Simulation summary

Within transition-state theory on HSE06-D3(BJ)//r²SCAN+rVV10, (dimethylamino)trimethylsilane adsorbed on H-terminated Si(110) (one H per top-layer Si atom) (1.25 nm² supercell, gas pressure 10 Pa) (remark: not checked against measurements) is found to have a log10(θ) at adsorption-desorption equilibrium for the intact molecule, 250 °C, reactions ignored of -8.4.
V_O–H complex with a single H in low-density a-InGaZnO$_{4}$ (density 4.75 g/cm³) (Fermi level at the conduction-band minimum, relative to ½O$_{2}$ and ½H$_{2}$) was studied in HSE06 (relaxed in HSE06) (remark: a learned potential made the glass; not checked against measurements), where its root-mean-square deviation of the formation energy from its site average, charge +1 equals 0.41 eV.
Mn on Ga's site in wurtzite GaN (space group P63mc) (net spin 3 μB at charge +1 and 4 μB at charge 0) was studied in HISS, where its mass-weighted atomic displacement between the relaxed +1 and 0 charge states equals 1.33 amu^½ Å and its peak atomic displacement for the +1/0 charge-state pair equals 0.13 angstrom.
NiAl (CsCl prototype), Σ5 (310)[001] symmetric tilt GB, Ru on Ni site (area per solute atom of 0.78 nm²) was studied in DFT-PBEsol (remark: not checked against measurements), where its lowest segregation energy, referenced to a substitutional site in bulk NiAl (negative values favour segregation) equals -0.36 eV.
Within r²SCAN+rVV10, an N atom (in C2H6N; bonded to 2 C, and to Ru of the surface) of reacted Sn(NMe2)4 (split into C6H18N3Sn (on Ru) and C2H6N (on Ru)) on Ru(0001) with one hcp-bound O atom per four top-layer Ru atoms (2×2 periodicity) (coverage 0.99 × 10¹⁴ cm⁻²) (remark: other products may be lower) is found to have a N-C bond distance of 1.45 angstrom, a distance from adsorbate N to the bonded surface Ru atom of 1.95 angstrom and a vertical offset Δz from the highest non-H atom of the pre-adsorption surface of 0.9 angstrom.
Within rev-vdW-DF2, a substitutional H impurity at a lattice site 2.2 Å beneath the (110) surface of W (H sits at the side of the vacancy, whose formation is included) (remark: this method missed its lab check on pure metals) is found to have a substitution energy (H taken from gaseous ½ H2, W returned to solid W) of 2.89 eV and a solute segregation energy (zero at the corresponding site 4.4 Å deep, negative where this site is more stable) of -0.12 eV.
The O-O pair (O$_{\mathrm{C}}$–O$_{\mathrm{C}}$) in 4H-silicon carbide (space group P6$_{3}$mc, #186) (ground-state configuration in each charge state) was studied in DFT-HSE06 (remark: not checked against measurements), where its ΔE$_{f}$ (q = -1, E$_{F}$ = E$_{VBM}$) at a hydrostatic volume change ΔV/V$_{0}$ = -1.5% equals 57 meV, its ΔE$_{f}$ (q = -1, E$_{F}$ = E$_{VBM}$) at a hydrostatic volume change ΔV/V$_{0}$ = +1.5% equals -64 meV and its ΔE$_{form}$ (-2% biaxial strain, (001) plane, q = -1, E$_{F}$ at VBM) equals -52 meV.
Within HSE06 on r²SCAN geometries, a Zn atom (bonded to 4 O at 1.88 to 2.07 Å) in amorphous InGaZnO_x (In/Ga/Zn molar ratio 1/1/2) (pristine structure from quench run 3) (remark: such values missed their lab check; a learned potential made the glass) is found to have an electric quadrupole interaction constant C_Q(⁶⁷Zn) of -27.4 MHz.
Within RPBE on rescaled rev-vdW-DF2 geometries, substitutional I at a top-layer Si site of the Si-terminated PtSi(011) surface (c > a > b cell setting, I does not stay on the site when relaxed) (remark: the same calculation in rev-vdW-DF2 missed its lab check on pure metals; metastable, as the impurity lies lower away from the site) is found to have an I_Si defect formation energy with chemical potentials fixed by gas-phase HI minus ½ H$_{2}$ for I and the elemental solid for Si of -0.41 eV and a solute segregation energy (zero at the corresponding site 5.1 Å deep, negative where this site is more stable) of -4.47 eV.
Within transition-state theory on HSE06-D3(BJ)//r²SCAN+rVV10, tetrakis(dimethylamido)molybdenum adsorbed on AlN(0001) with 3/4 ML NH$_{2}$ and 1/4 ML NH$_{3}$ on the top-layer Al atoms (1.00 nm² supercell, gas pressure 10 Pa) (remark: not checked against measurements; the polar slab has an unscreened field) is found to have a log10(θ) at adsorption-desorption equilibrium for the intact molecule, 250 °C, reactions ignored of -7.5.
The reaction HfCl4 → HfCl3* + Cl* at a full inhibitor layer of pyridine (bound by pyridine → C5H4N* + ½ H2; 4.6 per nm²), less one molecule per cell, on clean (110) facet of Mo (1.54 nm² supercell, gas pressure 10 Pa) was studied in transition-state theory on r²SCAN+rVV10 (remark: not checked against measurements; an unconfirmed saddle; the inhibitors move aside, over an unknown barrier; the product can fall back, so it assumes a further step that takes 1 s; with estimated vibrations), where its log10(net TOF / s⁻¹) at 150 °C, without competing reactions equals -5.3, its log10(net TOF / s⁻¹) at 250 °C, without competing reactions equals -4.4 and its log10(net TOF / s⁻¹) at 350 °C, without competing reactions equals -5.4.
gaseous SiMeBr2 (name: dibromo(methyl)silicon) was studied in ωB97M-V//ωB97X-D3(BJ), where its Si 3p component of the MO emptied upon vertical ionization equals 41 %, its Br 4p component of the MO emptied upon vertical ionization equals 28 %, its Si 3s component of the MO emptied upon vertical ionization equals 18 %, its C 2p component of the MO emptied upon vertical ionization equals 5 %, its contribution from outside the free atoms' occupied shells to the orbital emptied by vertical ionisation equals 4 % and its rms radius of the hole orbital for vertical ionization equals 1.9 angstrom.
Within ωB97M-V without VV10//ωB97X-D3(BJ), gaseous WO2Me (name: methyldioxotungsten) (remark: not checked against measurements) is found to have an isotropic static electronic polarizability of 8.78 Å³.
Within transition-state theory with Eckart tunneling on ωB97M-V//ωB97X-D3(BJ), the gas-phase ligand exchange SiH(CH3)3 + Zn(C2H5)2 → Si(CH2CH3)(CH3)3 + ZnH(C2H5) (remark: not checked against measurements) is found to have a log₁₀ of the second-order rate constant (cm³ molecule⁻¹ s⁻¹) in the infinite-pressure limit at 100 °C of -35.6, a log₁₀ of the second-order rate constant (cm³ molecule⁻¹ s⁻¹) in the infinite-pressure limit at 200 °C of -31.4, a log₁₀ of the second-order rate constant (cm³ molecule⁻¹ s⁻¹) in the infinite-pressure limit at 300 °C of -28.6 and a log₁₀ of the second-order rate constant (cm³ molecule⁻¹ s⁻¹) in the infinite-pressure limit at 400 °C of -26.6.
the gas-phase dissociative ionization e⁻ + SiCl(NMe2)3 → SiCl(NMe2)2 + NMe2⁺ + 2 e⁻ was studied in B2GP-PLYP-D3(BJ)//ωB97X-D3(BJ) (remark: not checked against measurements; a ground state's spin is unsure; the ion is taken intact, though it has a lower isomer), where its thermodynamic threshold (T = 0 K) equals 13.00 eV.
the aqueous oxidation of the Si-Ge bond of Si(OSiH3)2(GeH3)-GeH3 (a cluster model of SiGe under its native oxide) by peracetic acid (3 further explicit waters, etchant at 1 mol/L, multistep oxidation) was studied in ωB97M-V/SMD//B3LYP-D4 (remark: this method missed its lab check), where its E$_{el}$(reactant complex) − E$_{el}$(separated reactants) equals -39.2 kJ/mol, its E$_{elec}$ rel. to isolated reactants (TS1, Si-O formation/H transfer) equals -2.6 kJ/mol, its ΔE$_{elec}$ of the intermediate (adduct) vs. separated reactants equals -6.8 kJ/mol, its electronic energy of the second transition state relative to the separated reactants (Ge-O forms, Si-Ge breaks, O-O breaks and 2 H transfers) equals 14.3 kJ/mol and its ΔE$_{el}$(separated reactants → product complex) equals -528.5 kJ/mol.